cubic Li6NiBr8 (lithium nickel bromide) (No. 225) was studied in r2SCAN+U shifted to the HSE06 gap, where its refractive index at long wavelengths equals 1.84, its electronic permittivity equals 3.37, its refractive index at 589 nm equals 1.87, its Abbe number equals 31, its onset of direct absorption at 1 per μm equals 3.92 eV and its computed onset above band gap equals 0.21 eV.
Within r2SCAN+U shifted to the HSE06 gap, Sr2CoPdO5 (Cmc21) is found to have a refractive index at long wavelengths of 2.52, an electronic permittivity of 6.36, a refractive index at 589 nm of 2.90, a birefringence at long wavelengths of 0.392, a birefringence at 589 nm of 0.748 and an onset of direct absorption at 1 per μm of 1.52 eV.
Within r2SCAN shifted to the HSE06 gap, tetragonal Ba2Ag2TeSeF2 (No. 99) is found to have a refractive index at long wavelengths of 2.36, an electronic permittivity of 5.59, a refractive index at 589 nm of 2.56, a birefringence at long wavelengths of 0.048, a birefringence at 589 nm of 0.112 and an onset of direct absorption at 1 per μm of 2.29 eV.
Within r2SCAN+U shifted to the HSE06 gap, orthorhombic cobalt(III) phosphate (No. 20) is found to have a refractive index at long wavelengths of 1.80, an electronic permittivity of 3.24, a refractive index at 589 nm of 1.92, a birefringence at long wavelengths of 0.005, a birefringence at 589 nm of 0.019 and a Abbe number of 6.6.
rhombohedral Cd2InPaO6 (cadmium indium protactinium oxide) (No. 146) was studied in r2SCAN shifted to the HSE06 gap, where its refractive index at long wavelengths equals 2.05, its electronic permittivity equals 4.20, its refractive index at 589 nm equals 2.10, its birefringence at long wavelengths equals 0.033, its birefringence at 589 nm equals 0.036 and its Abbe number equals 30.
monoclinic C10H17NO6 (No. 4) was studied in r2SCAN+rVV10 shifted to the HSE06 gap, where its refractive index at long wavelengths equals 1.60, its electronic permittivity equals 2.55, its refractive index at 589 nm equals 1.61, its birefringence at long wavelengths equals 0.031, its birefringence at 589 nm equals 0.034 and its Abbe number equals 65.
orthorhombic PbTcO4Cl (No. 31) was studied in r2SCAN shifted to the HSE06 gap, where its refractive index at long wavelengths equals 2.23, its electronic permittivity equals 4.96, its refractive index at 589 nm equals 2.33, its birefringence at long wavelengths equals 0.050, its birefringence at 589 nm equals 0.065 and its Abbe number equals 16.
TlIn5S7 (P21/m) was studied in r2SCAN shifted to the HSE06 gap, where its refractive index at long wavelengths equals 2.76, its electronic permittivity equals 7.63, its refractive index at 589 nm equals 3.05, its birefringence at long wavelengths equals 0.055, its birefringence at 589 nm equals 0.101 and its onset of direct absorption at 1 per μm equals 1.90 eV.
Within r2SCAN+rVV10 shifted to the HSE06 gap, monoclinic Tl2Mg3Br8 (thallium magnesium bromide) (No. 12) is found to have a refractive index at long wavelengths of 1.90, an electronic permittivity of 3.62, a refractive index at 589 nm of 1.95, a birefringence at long wavelengths of 0.074, a birefringence at 589 nm of 0.086 and a Abbe number of 25.
orthorhombic BaReO4Cl (No. 31) was studied in r2SCAN shifted to the HSE06 gap, where its refractive index at long wavelengths equals 1.91, its electronic permittivity equals 3.64, its refractive index at 589 nm equals 1.95, its birefringence at long wavelengths equals 0.012, its birefringence at 589 nm equals 0.014 and its Abbe number equals 32.
rhombohedral NaBa3TaS6 (sodium barium tantalum sulfide) (No. 167) was studied in r2SCAN+rVV10 shifted to the HSE06 gap, where its refractive index at long wavelengths equals 2.49, its electronic permittivity equals 6.20, its refractive index at 589 nm equals 2.90, its birefringence at long wavelengths equals 0.036, its birefringence at 589 nm equals 0.137 and its onset of direct absorption at 1 per μm equals 2.23 eV.
rhombohedral NaAg2IrCl6 (sodium silver iridium chloride) (No. 148) was studied in r2SCAN shifted to the HSE06 gap, where its refractive index at long wavelengths equals 1.94, its electronic permittivity equals 3.78, its refractive index at 589 nm equals 2.00, its birefringence at long wavelengths equals 0.085, its birefringence at 589 nm equals 0.098 and its Abbe number equals 24.
Within r2SCAN+rVV10 shifted to the HSE06 gap, In3PS3 (Pmn21) is found to have a refractive index at long wavelengths of 2.50, an electronic permittivity of 6.23, a refractive index at 589 nm of 2.73, a birefringence at long wavelengths of 0.050, a birefringence at 589 nm of 0.016 and an onset of direct absorption at 1 per μm of 2.15 eV.
rhombohedral MgCd4Se5 (magnesium cadmium selenide) (No. 160) was studied in r2SCAN+rVV10 shifted to the HSE06 gap, where its refractive index at long wavelengths equals 2.40, its electronic permittivity equals 5.75, its refractive index at 589 nm equals 2.65, its birefringence at long wavelengths equals 0.004, its birefringence at 589 nm equals 0.014 and its onset of direct absorption at 1 per μm equals 1.81 eV.
Within r2SCAN shifted to the HSE06 gap, cubic Ba2LuPaO6 (barium lutetium protactinium oxide) (No. 225) is found to have a refractive index at long wavelengths of 1.93, an electronic permittivity of 3.74, a refractive index at 589 nm of 1.96, a Abbe number of 47, an onset of direct absorption at 1 per μm of 6.13 eV and a computed onset above band gap of 0.74 eV.
orthorhombic TlPaNpO6 (thallium protactinium neptunium oxide) (No. 74) was studied in r2SCAN shifted to the HSE06 gap, where its refractive index at long wavelengths equals 2.02, its electronic permittivity equals 4.09, its refractive index at 589 nm equals 2.08, its birefringence at long wavelengths equals 0.035, its birefringence at 589 nm equals 0.042 and its Abbe number equals 23.
chalcopyrite ZnSnN2 (I-42d) was studied in r2SCAN shifted to the HSE06 gap, where its refractive index at long wavelengths equals 2.60, its electronic permittivity equals 6.74, its refractive index at 589 nm equals 2.59, its birefringence at long wavelengths equals 0.013, its birefringence at 589 nm equals 0.011 and its onset of direct absorption at 1 per μm equals 1.19 eV.
tetragonal Ag2InGaTe4 (silver indium gallium telluride) (No. 121) was studied in r2SCAN+rVV10 shifted to the HSE06 gap, where its refractive index at long wavelengths equals 3.12, its electronic permittivity equals 9.74, its refractive index at 589 nm equals 3.19, its birefringence at long wavelengths equals 0.041, its birefringence at 589 nm equals 0.698 and its onset of direct absorption at 1 per μm equals 0.68 eV.
Within r2SCAN+U shifted to the HSE06 gap, monoclinic Na2CeUCl8 (sodium cerium uranium chloride) (No. 10) is found to have a refractive index at long wavelengths of 1.67, an electronic permittivity of 2.79, a refractive index at 589 nm of 1.71, a birefringence at long wavelengths of 0.063, a birefringence at 589 nm of 0.090 and an onset of direct absorption at 1 per μm of 2.52 eV.
Within r2SCAN shifted to the HSE06 gap, monoclinic gadolinium orthotantalate (No. 13) is found to have a refractive index at long wavelengths of 2.05, an electronic permittivity of 4.21, a refractive index at 589 nm of 2.09, a birefringence at long wavelengths of 0.112, a birefringence at 589 nm of 0.121 and a Abbe number of 44.
CsTlPb2Br6 (R3) was studied in r2SCAN+rVV10 shifted to the HSE06 gap, where its refractive index at long wavelengths equals 2.10, its electronic permittivity equals 4.40, its refractive index at 589 nm equals 2.23, its birefringence at long wavelengths equals 0.042, its birefringence at 589 nm equals 0.048 and its Abbe number equals 9.9.
monoclinic SrCa2CoF8 (strontium calcium cobalt fluoride) (No. 10) was studied in r2SCAN+U shifted to the HSE06 gap, where its refractive index at long wavelengths equals 1.50, its electronic permittivity equals 2.25, its refractive index at 589 nm equals 1.51, its birefringence at long wavelengths equals 0.007, its birefringence at 589 nm equals 0.007 and its Abbe number equals 86.
Within r2SCAN shifted to the HSE06 gap, Gd4Au2O9 (Pbcn) is found to have a refractive index at long wavelengths of 2.20, an electronic permittivity of 4.84, a refractive index at 589 nm of 2.27, a birefringence at long wavelengths of 0.212, a birefringence at 589 nm of 0.249 and a Abbe number of 24.
trigonal CaMn2Sb2 (calcium manganese antimonide) (No. 164) was studied in r2SCAN+rVV10 shifted to the HSE06 gap, where its refractive index at long wavelengths equals 3.11, its electronic permittivity equals 9.67, its refractive index at 589 nm equals 3.87, its birefringence at long wavelengths equals 0.121, its birefringence at 589 nm equals 0.340 and its onset of direct absorption at 1 per μm equals 1.94 eV.
Within r2SCAN+rVV10 shifted to the HSE06 gap, C8H8Cl2N2 (P21/c) is found to have a refractive index at long wavelengths of 1.79, an electronic permittivity of 3.21, a refractive index at 589 nm of 1.84, a birefringence at long wavelengths of 0.332, a birefringence at 589 nm of 0.385 and a Abbe number of 20.
Within r2SCAN shifted to the HSE06 gap, monoclinic Tl2SnF4 (thallium tin fluoride) (No. 11) is found to have a refractive index at long wavelengths of 1.97, an electronic permittivity of 3.89, a refractive index at 589 nm of 2.07, a birefringence at long wavelengths of 0.086, a birefringence at 589 nm of 0.156 and a Abbe number of 12.
trigonal Rb2LaGdO4 (rubidium lanthanum gadolinium oxide) (No. 164) was studied in r2SCAN shifted to the HSE06 gap, where its refractive index at long wavelengths equals 1.86, its electronic permittivity equals 3.47, its refractive index at 589 nm equals 1.90, its birefringence at long wavelengths equals 0.075, its birefringence at 589 nm equals 0.082 and its Abbe number equals 37.
Within r2SCAN shifted to the HSE06 gap, RbK4H5 (C2/m) is found to have a refractive index at long wavelengths of 1.59, an electronic permittivity of 2.51, a refractive index at 589 nm of 1.63, a birefringence at long wavelengths of 0.000, a birefringence at 589 nm of 0.000 and a Abbe number of 18.
TlFe2Br8 (C2/m) was studied in r2SCAN+U+rVV10 shifted to the HSE06 gap, where its refractive index at long wavelengths equals 2.38, its electronic permittivity equals 5.65, its refractive index at 589 nm equals 2.16, its birefringence at long wavelengths equals 0.448, its birefringence at 589 nm equals 0.398 and its onset of direct absorption at 1 per μm equals 0.89 eV.
KRuCl6 (R-3) was studied in r2SCAN+rVV10 shifted to the HSE06 gap, where its refractive index at long wavelengths equals 2.45, its electronic permittivity equals 6.01, its refractive index at 589 nm equals 2.81, its birefringence at long wavelengths equals 0.055, its birefringence at 589 nm equals 0.228 and its onset of direct absorption at 1 per μm equals 1.84 eV.
tetragonal AcAgOS (No. 129) was studied in r2SCAN shifted to the HSE06 gap, where its refractive index at long wavelengths equals 2.40, its electronic permittivity equals 5.77, its refractive index at 589 nm equals 2.58, its birefringence at long wavelengths equals 0.012, its birefringence at 589 nm equals 0.066 and its onset of direct absorption at 1 per μm equals 2.23 eV.
Within r2SCAN+rVV10 shifted to the HSE06 gap, orthorhombic Cs2NaAlP2 (cesium sodium aluminum phosphide) (No. 72) is found to have a refractive index at long wavelengths of 2.44, an electronic permittivity of 5.96, a refractive index at 589 nm of 2.68, a birefringence at long wavelengths of 0.084, a birefringence at 589 nm of 0.147 and an onset of direct absorption at 1 per μm of 2.58 eV.